Within r2SCAN with HSE06 band edges, magnesium on the calcium site in clinopyroxene MgCaGe2O6 (optimal growth conditions for forming the defect) is found to have a defect formation energy of the 0 charge state for EF at the valence band edge of 0.45 eV.
An arsenic-for-sulfur substitution in ThBa3Se5S2 (Imm2, orthorhombic) (optimal growth conditions for forming the defect) was studied in r2SCAN+rVV10 with HSE06 band edges, where its defect formation energy of the +1 charge state for EF at the valence band edge equals 0.72 eV, its defect formation energy of the 0 charge state for EF at the valence band edge equals 1.76 eV and its defect formation energy of the -1 charge state for EF at the valence band edge equals 2.92 eV.